{"compound": "decomposition of surface-bound MoO2I2 to surface-bound MoO2I and I on Mo(321) with 7.2 coadsorbed CH3 per nm²", "system": "1.11 nm² of surface per periodic cell", "method": "r²SCAN+rVV10//rev-vdW-DF2", "remark": "the same calculation in rev-vdW-DF2 missed its lab check on clean surfaces' barriers; the layer rearranges into a higher form than its reference, and a lower one may exist; the search may have missed a lower arrangement of the layer; no saddle, and the path may rise further", "barrier along the proposed path, relative to the adsorbed reactant [eV]": 0.60, "Ea,app along the proposed path (gas-phase reactant as reference) [eV]": -3.62}
{"compound": "fluorinated α-Al2O3(0001), with 15.3 bridging F per nm², after adsorbing 2.9 HF per nm²", "system": "1.37 nm² cell", "method": "r²SCAN+rVV10", "remark": "a rebuilt layer, which a real surface needn't reach", "modification-induced vacuum level shift, measured against the potential deep inside the slab [eV]": -0.09}
{"compound": "Nb", "space_group": "No. 229", "system": "V_Nb at a screw dislocation with Burgers vector 1/2⟨111⟩, b = 1/2⟨111⟩, line direction ⟨111⟩, defect spacing of 8.5 Å along the line", "method": "GGA-PBEsol", "distance r from the core center, most stable site [Å]": 1.8, "excess Voronoi volume of its most stable site in the clean dislocation core [%]": 2.7}
{"compound": "interphase-boundary diffusion of Ge along coincidence-matched Rh(111)/O-terminated α-quartz SiO2(0001)", "system": "13:4 lattice match, 13.9° rotation, strains of -1.5% and -1.5% in SiO2", "method": "GGA-PBEsol", "remark": "the same calculation in r2SCAN missed its lab check; an idealized interface", "E(substitutional Ge) − E(most stable Ge state there) [eV]": 0.00, "relative energy of the substitutional Ge–vacancy pair on Rh sites, referenced to the most stable Ge state there [eV]": 0.20}
{"compound": "HfO2 (Pca2₁) doped with Ce at 12.5% of the cation sublattice", "system": "(001) layer under equibiaxial strain of +2%, one Hf28Ce4O64 special quasi-random cell, domain-wall-free switching through Pbcm with oxygen displaced across the cation layers", "method": "GGA-PBEsol", "remark": "not checked against measurements", "energy barrier for polarization reversal [meV per formula unit]": 167.8, "total energy change on polarization reversal with the dopant configuration frozen [meV per formula unit]": -0.3, "Ps = ΔP/2 along the c axis [μC/cm²]": 73.4}
{"compound": "single NbOI2-type layer of TaOClI placed with Cl at the top and I at the bottom", "system": "energy-minimized from a polar starting model", "method": "r²SCAN+rVV10", "remark": "not checked against measurements; it has no polar well", "distance between the top and bottom atomic planes [Å]": 4.26, "electric potential of the vacuum above relative to the vacuum below [V]": -1.028}
{"compound": "substitutional Ti at the Zr site 4.3 Å below the Si-terminated ZrSi2(021) surface", "system": "axes c < a < b", "method": "BEEF-vdW on rescaled rev-vdW-DF2 geometries", "remark": "the same calculation in rev-vdW-DF2 missed its lab check on pure metals", "substitution energy of Ti for Zr relative to bulk Ti and bulk Zr [eV]": 0.60, "energy change on moving the impurity to this site from an equivalent site 4.6 Å below the surface [eV]": 0.07}
{"compound": "Mo3Si", "space_group": "Pm-3n", "system": "interstitial B, most stable site, B taken from B2H6 with release of H2", "method": "PBEsol on rescaled r²SCAN geometries", "remark": "not checked against measurements", "solution energy E_sol excluding zero-point energy [eV]": 3.45, "ZPE-corrected solution energy (ZPE from r2SCAN) [eV]": 3.13}
{"compound": "rutile TiO2", "space_group": "P42/mnm", "system": "Ir on Ti's site, net spin 0 μB at charge -1 and 1 μB at charge -2", "method": "HSE", "remark": "depends on the cell's size", "transition level ε(-/2-) measured from the VBM [eV]": 3.06, "transition level ε(-/2-) measured down from the CBM [eV]": 0.36}
{"compound": "rearranged fluorinated h-La2O3(0001) (with F) with 5.0 nm⁻² of O each swapped for 2 F", "system": "simulation cell with a 1.20 nm² cross-section parallel to the surface", "method": "r²SCAN+rVV10", "remark": "from a provisional projection", "ICOHP before modification, averaged over the intact back bonds to the F and O neighbors of surface La that goes on to bind 1 added F [eV]": -3.11, "avg. ICOHP of intact La–F/La–O back bonds, after modification, surface La with 1 added F [eV]": -3.20}
{"compound": "wurtzite GaN", "space_group": "No. 186", "system": "native N interstitial next to a Sc-on-Ga substitution, charge 0, spin 1/2, about C1 symmetry, nucleus: N with 1 N at 1.34 Å, 2 Ga at 1.92 to 1.95 Å and 1 Sc at 2.16 Å, part of the defect, 1.34 Å from the atom with the most spin", "method": "r²SCAN on HSE06 geometries", "¹⁴N nuclear quadrupole coupling constant [MHz]": -3.78, "net unpaired spin inside the atomic Voronoi polyhedron [electrons]": 0.215}
{"compound": "gas-phase dissociative electron attachment e⁻ + Y(OEt)3 → Y(OEt)2 + OEt⁻", "method": "PBE0-D3(BJ)//ωB97X-D3(BJ)", "remark": "not checked against measurements", "thermochemical onset at 0 K [eV]": 2.98}